extra hydrogen atom in an interstitial position near the SiO2/SiC(1-100) boundary (4H polytype), 5.6 Å into the amorphous SiO2 from interface 2, bonded to 1 O at charge +1, bonded to 1 O at charge -1 | HISS (remark: one site in one model; includes a wider rearrangement of the stack; its rebonding leaves an atom further out short of a bond; involves a charge that breaks a bond of the interface's own; the H stays a proton, with its electrons on the stack's own atoms; not converged with the cell's size; its depth differs with its charge; the same calculation in HSE06 missed its lab check) | defect level (+1/-1) above E_V of 4H-SiC 1.57 eV
C-for-Si substitution in the near-interface region of the Al2O3/4H-SiC(0001) stack, 0.6 Å into the 4H-SiC from interface 2, the C face, (000-1), of 4H-SiC against Al2O3, at a site bonded to 4 C | HISS (remark: one site in one model; a metastable level in HSE06; includes a wider rearrangement of the stack; the same calculation in HSE06 missed its lab check) | defect level (+2/-1) above E_V of 4H-SiC 1.92 eV | defect level (+1/0) above E_V of 4H-SiC 2.09 eV | defect level (0/-1) above E_V of 4H-SiC 1.89 eV